DFT results

r2SCAN meta-GGA run on Co5Ni2Pt [Cm] finished: theoretical E_gap = 0.00 eV
r2SCAN meta-GGA run on BaIn2Ir(110) [Cmcm], 4.1 Å slab finished: theoretical E_gap = 0.00 eV
SOGGA run on As2AuHf6(10-10) [P-62m], 19.3 Å slab finished: theoretical E_gap = 0.00 eV
GGA-PBEsol run on Ca2Ni [Cmcm], (001) surface, 11.9 Å film finished: theoretical E_gap = 0.00 eV
HSE06 hybrid DFT run on Al5CoRu4(110) [P4/mmm], 4.2 Å slab finished: theoretical E_gap = 0.00 eV
HISS run on CdPb2S3(100) [Imm2], 8.4 Å slab finished: theoretical E_gap = 2.19 eV
SCAN+rVV10 run on As2CeLi3 [P-3m1] finished: theoretical E_gap = 0.00 eV
HSE06 hybrid DFT run on Ta3Nb2C5 [Immm], (001) surface, 15.7 Å film finished: theoretical E_gap = 0.00 eV
M06-SX run on BaBi4CaSr2Zn2 [Cm] finished: theoretical E_gap = 0.19 eV
HSE06 hybrid DFT run on Hf2AlC MAX phase [P63/mmc], (11-20) surface, 8.1 Å film finished: theoretical E_gap = 0.00 eV
HSE06 hybrid DFT run on Ce2O2S(11-20) [P-3m1], 5.9 Å slab (remark: doubtful) finished: theoretical E_gap = 1.21 eV
HSE06 hybrid DFT run on Mo2RuCu [P4mm] finished: theoretical E_gap = 0.00 eV
HISS run on Nb4V2C3 [P31m], (10-10) surface, 18.2 Å film finished: theoretical E_gap = 0.00 eV
HSE06 hybrid DFT run on YHOS [P21/m], (010) surface, 7.7 Å film finished: theoretical E_gap = 3.98 eV
HSE06 hybrid DFT run on Cs3I5Rb2(100) [C2/m], 7.6 Å slab finished: theoretical E_gap = 3.58 eV
HSE06 hybrid DFT run on CuRh3Zn2(010) [Cmmm], 6.3 Å slab finished: theoretical E_gap = 0.00 eV